Simulation summary

[HSE06] Si4C3Ge [I-42m], -0.8% uniaxial strain along [001]: computed smallest direct gap = 0.827 eV
[r2SCAN+SOC] Ti3B2 [P4/mbm], on the lattice of V3B2: density of states within about 0.2 eV of the Fermi level = 0.909 states/eV per atom
[r2SCAN] HfPdAgAl [F-43m], on the lattice of HfPdAgIn: electron-phonon coupling constant λ = 0.707, electrons' mean free path at 300 K = 3.577 nm
[HSE06] Ga4PAsSb2 [Pmm2], +0.75% uniaxial strain along [010]: volume = 25.2 Å³ per atom
[r2SCAN+D3(BJ)] NaGaTe2 [P-3m1] (remark: doubtful: the gap is so narrow that the bands may be crossed or inverted): computed band gap = 0.06 eV
[EV93] SnZnTe2 [R3m] (remark: doubtful): mean electronic relative permittivity = 10.18, long-wavelength refractive index (mean over directions) = 3.191
[revTPSS] BaPt2Ga2 [I4/mmm], on the lattice of BaAu2Ga2: density of states within about 0.2 eV of the Fermi level = 0.551 states/eV per atom
[PBEsol] MoNiAl [Imma]: volume = 12.8 Å³ per atom
[r2SCAN] Sc4GaAs5 [Imm2]: density = 3.809 g/cm³, mean distance to the nearest neighbour = 2.572 Å, lattice constant a = 4.193 Å, lattice constant b = 21.40 Å, lattice constant c = 6.065 Å, mean distance from the Sc site to its 4 nearest neighbours = 2.633 Å
[PBEsol] MgZn4S5 [R3m]: formation energy = -0.92 eV per atom
[MACE-MPA-0+D3(BJ) (machine-learned potential)] Hf2PtS6 [P-3m1], +2% uniaxial strain along [11-20] (remark: without LO-TO splitting): highest zone-center phonon = 333 cm⁻¹
[evGW0@r2SCAN] chalcopyrite silver indium telluride: computed band gap = 0.91 eV; vs experiment: band gap = 0.97 eV (chalcopyrite, 300 K)
[r2SCAN] trichromium silicide [Pm-3n], -3.6% biaxial strain in the (110) plane (remark: without LO-TO splitting): highest zone-center phonon = 492 cm⁻¹
[PBEsol+D3] Zn2GaAl [C2/m] (remark: doubtful: it includes the strain energy of another functional's geometry): formation energy = 0.00 eV per atom
[MACE-MPA-0 (machine-learned potential)] Gd2BiO2 [I4/mmm], +0.5% uniaxial strain along [001]: lowest optical phonon at the zone centre (negative if imaginary) = 48.38 cm⁻¹
[HSE12] BaBi2O4 [R-3m]: computed smallest direct gap = 3.402 eV
[PET-OMat-S (machine-learned potential)] Y4Ti4Pb3Ge [I4mm]: elastic constant C44 = 37.47 GPa, Poisson's ratio (Hill average) = 0.282, longitudinal speed of sound in a polycrystal = 4.079 km/s, transverse speed of sound in a polycrystal = 2.249 km/s, elastic Debye temperature = 258.5 K
[PBEsol] Bi3SbO2S4 [Cm]: bulk modulus = 50 GPa
[GFN1-xTB (tight binding)] TaTi3C2N2 [P4/mmm]: lowest optical phonon at the zone centre (negative if imaginary) = 171.0 cm⁻¹
[BEEF-vdW] Ba3GeO [Imma]: volume = 31.8 Å³ per atom
[MACE-MPA-0 (machine-learned potential)] TiCo2ZnGe2 [P-3m1]: bulk modulus = 144 GPa
[rVV10] α-oxygen [C2/m], at 4.5 GPa: largest spin moment on one atom = 0.645 μB
[PBEsol] KRbNa2ZrS3Se [Cm] (remark: doubtful: the cells may differ in a second way, such as a distortion that only some of them made, so their differences needn't come from the stated change): mean electronic relative permittivity = 3.056
[HSE06] RhPd2Sn [P4/mmm]: density of states within about 0.2 eV of the Fermi level = 0.648 states/eV per atom, mean Fermi velocity = 3.928 10⁵ m/s, shear modulus (Hill average) = 55.47 GPa, Young's modulus (Hill average) = 151.3 GPa, elastic constant C11 = 237.3 GPa, elastic constant C12 = 178.1 GPa